First-principles data

r2SCAN gives the 14 Ga atoms in amorphous indium gallium zinc oxide with an atomic ratio of In:Ga:Zn = 3:1:1 (pristine, quenched model 3) (remark: such values missed their lab check; a learned potential made the glass) an average magnitude of the ⁷¹Ga quadrupole coupling constant C_Q over all Ga atoms of 16.8 MHz and a mean absolute ⁷¹Ga C_Q of the 12 GaO4 sites of 17.3 MHz.

r2SCAN-D4/SMD//B3LYP-D4 gives the aqueous cleavage of the Si-O bond of Si(OSi(OH)3)2F-OSi(OH)3 (a cluster model of SiO2) by HF with H3O⁺ (1 M pre-complexed etchant, +3 explicit H2O, associative route) (remark: this method missed its lab check) an overall free-energy barrier ΔG‡ (25 °C, largest climb from the reactants or any earlier minimum) of 63.3 kJ mol⁻¹ and a log₁₀(k_TST/s⁻¹) per bond (25 °C, [preassociated etchant] = 1 M) of 1.7.

rev-vdW-DF2//r2SCAN+rVV10 gives the reaction N-AlMe2* + NH3 + NH3 → N-AlMe(NH2)* + CH4 + NH3 (co-reactant's ligand exchange; following N-H* + AlMe3 → N-AlMe2* + CH4; the grafted Al is bonded to one N and two NH2 of the surface) on β-Si3N4(0001) bearing 6.0 NH2 groups and 6.0 NH groups per nm² (periodic surface cell, 1.50 nm²) (remark: not checked against measurements) a coadsorption energy of the two molecules prior to reaction (negative when bound) of -0.71 eV and a reaction energy from separated reactants to separated products, best site found of -1.23 eV.

PBEsol ΔSCF on r2SCAN+rVV10 geometries predicts that an F atom (bonded to Si) of intact adsorbed SiF4 on bare RuAl(110) (coverage 1.00 per nm²) (remark: its lab check passed, but had no case like this; partly dissociated, with a bond stretched by over 18%; at best metastable, as a reacted form is lower) has a F 1s binding energy (referenced to the Fermi level, calibrated to one measured line) of 685.52 eV.

harmonic transition-state theory on rev-vdW-DF2 gives the dissociation step SiN(a) → N(a) + Si(a) on PtSi(011) (Si-terminated, b < a < c) (remark: this method missed its lab check on barriers; the surface itself rearranges) a 200 °C forward rate constant, log10(k/s⁻¹) of -1.6, a 300 °C forward rate constant, log10(k/s⁻¹) of 0.9, a 400 °C forward rate constant, log10(k/s⁻¹) of 2.6 and a 300 °C reverse rate constant per site at unit coverages, log10(k/s⁻¹) of 10.3.

RPBE//rev-vdW-DF2 gives iodine adatom on the (110) face of NiAl with both aluminum and nickel in the terminating layer (remark: the same calculation in rev-vdW-DF2 missed its lab check on binding energies) a ΔG_ads (harmonic approximation, 200 °C, 10 Pa) of -1.16 eV, a ΔG_ads (harmonic approximation, 300 °C, 10 Pa) of -0.95 eV and a ΔG_ads (harmonic approximation, 400 °C, 10 Pa) of -0.75 eV.

ωB97X-D3(BJ) predicts that gaseous TeBr4⁺ (doublet, cation of: tellurium tetrabromide) has a net atomic charge of tellurium in the Hirshfeld scheme of 0.61 e, a lowest Hirshfeld (stockholder) charge at any one bromine centre of 0.07 e, a most positive Hirshfeld charge on a single Br atom of 0.12 e, an unpaired spin population on tellurium from Hirshfeld analysis of 0.15, a lowest Hirshfeld spin population on a single Br atom of 0.03 and a highest Hirshfeld spin population among the bromine atoms of 0.40.

r2SCAN+rVV10 gives the rearranged hydroxylated (OH-terminated) hexagonal La2O3(0001) surface at an adsorbed HF coverage of 0.8 nm⁻² (1.20 nm^2 surface supercell) (remark: a rebuilt layer, which a real surface needn't reach; from a provisional projection) an average F-La ICOHP for added F bonded to 4 La (at least one of them more than 0.6 Å above the F) of -2.08 eV and a mean ICOBI bond order of F–La bonds for an added F atom bound to 4 La with at least one of them over 0.6 Å higher than itself of 0.23.